{"compound": "CrZn6Ga6", "space_group": "C2/m", "method": "DFT-r2SCAN", "mean distance between the chromium site and the 12 closest atoms [angstrom]": 2.705}
{"compound": "Au4B", "space_group": "R-3m", "system": "-2.4% (0001) biaxial strain", "method": "MS-B86bl", "DOS near EF (about ±0.2 eV) [states/eV per atom]": 0.354}
{"compound": "PtNi", "space_group": "P2_13", "method": "DFT-HSE06", "atomic volume [Å^3/atom]": 14.1}
{"compound": "TaAuGa2", "space_group": "P4/mmm", "method": "TM", "E_f [eV atom⁻¹]": -0.22}
{"compound": "B2 NiHf", "method": "mBEEF", "atomic volume [Å^3/atom]": 15.4}
{"compound": "Sr4Al6O12S", "space_group": "I-43m", "method": "PBEsol+D3(BJ)", "atomic volume [Å^3/atom]": 17.0}
{"compound": "Al2Ni", "space_group": "Pnma", "method": "DFT-r2SCAN", "D_calc [g/cm3]": 4.774, "⟨dNN⟩ [angstrom]": 2.446, "cell length a [angstrom]": 5.096, "length of lattice vector b [angstrom]": 3.975, "unit-cell edge length c [angstrom]": 7.738, "mean distance between the aluminum site and the 12 closest atoms [angstrom]": 2.685}
{"compound": "Cd3MgS2Te2", "space_group": "R3m", "method": "MACE-MPA-0 (machine-learned potential)", "remark": "without LO-TO splitting", "highest-frequency Γ mode without LO–TO splitting [cm-1]": 318}
{"compound": "V3Ta5", "space_group": "P4/mmm", "system": "+2% biaxial strain in the (001) plane, other dimensions held", "method": "DFT-PBEsol", "remark": "doubtful", "strain energy [meV atom⁻¹]": 16.52}
{"compound": "La4AgAuSn4", "space_group": "Cm", "method": "DFT-PBEsol", "DOS near EF (about ±0.2 eV) [states/eV per atom]": 0.828}
{"compound": "MoIr2Co", "space_group": "Amm2", "method": "DFT-r2SCAN", "longitudinal wave velocity of the polycrystalline aggregate [km s⁻¹]": 5.677, "polycrystalline transverse sound velocity [km s⁻¹]": 3.170, "Debye temperature from elastic constants [K]": 439.4}
{"compound": "RuGe", "space_group": "P6/mmm", "system": "constrained to the FeGe lattice", "method": "DFT-PBEsol", "DOS near EF (about ±0.2 eV) [states/eV per atom]": 1.204, "C11 [GPa]": 509.7, "C12 [GPa]": 547.1, "C13 [GPa]": 260.2, "C33 [GPa]": 468.6, "C44 [GPa]": 94.05}
{"compound": "Ti4MoPt3", "space_group": "P4/mmm", "method": "EAM (force field)", "remark": "doubtful: it relaxed to a cell whose proportions differ from the given one's by over 8%", "C44 [GPa]": 85.66, "Poisson's ratio (Hill)": 0.380}
{"compound": "SrAu5Zn", "space_group": "I-4m2", "method": "DFT-r2SCAN", "atomic volume [Å^3/atom]": 19.7}
{"compound": "CaSiP2O8", "space_group": "C2/c", "method": "DFT-r2SCAN", "median optical transition energy [eV]": 13.64}
{"compound": "SnZnSe2", "space_group": "P4/mmm", "method": "DFT-PBEsol", "atomic volume [Å^3/atom]": 22.4}
{"compound": "AuBiO2", "space_group": "P6_3/mmc", "method": "DFT-HSE06", "D_calc [g/cm3]": 9.902, "⟨dNN⟩ [angstrom]": 2.107, "cell length a [angstrom]": 3.725, "unit-cell edge length c [angstrom]": 12.22, "mean distance between the gold site and the 2 closest atoms [angstrom]": 2.013}
{"compound": "Ni5GaP", "space_group": "P4/mmm", "system": "+2% biaxial strain in the (100) plane, other dimensions held", "method": "DFT (LDA)", "DOS near EF (about ±0.2 eV) [states/eV per atom]": 0.184, "strain energy [meV atom⁻¹]": 13.17, "mean in-plane normal stress in the tension-positive convention [GPa]": 9.217}
{"compound": "HfGeSi2O8", "space_group": "Pm", "method": "DFT (LDA)", "computed E_gap [eV]": 1.85}
{"compound": "Be2Zn2STe3", "space_group": "Pmm2", "method": "B1WC", "computed direct band gap [eV]": 2.372, "median optical transition energy [eV]": 5.937}
{"compound": "Ag4Cl2IBr", "space_group": "C2", "method": "DFT-r2SCAN", "atomic volume [Å^3/atom]": 29.6}
{"compound": "K3ScH2F4", "space_group": "C2/m", "method": "DFT-r2SCAN", "E_f [eV atom⁻¹]": -2.50}
{"compound": "HfZr2Cu", "space_group": "P4/mmm", "method": "DFT (LDA)", "E_f [eV atom⁻¹]": -0.08}
{"compound": "LuAu2", "space_group": "P6/mmm", "system": "+1.2% uniaxial strain along [0001]", "method": "DFT-PBEsol", "DOS near EF (about ±0.2 eV) [states/eV per atom]": 0.613, "average electron speed at the Fermi level [10⁵ m/s]": 5.918, "strain energy [meV atom⁻¹]": 1.041, "uniaxial stress σ (positive in tension) [GPa]": 1.393}